Simulation summary

InGaZnO4 with an amorphous structure, O atom (bonded to 2 In and 1 Ga at 1.85 to 2.13 Å), pristine, quenched model 7 by LAK on r2SCAN geometries (remark: such values missed their lab check; a learned potential made the glass) -> ¹⁷O quadrupole coupling C_Q (eQV_zz/h) 4.75 MHz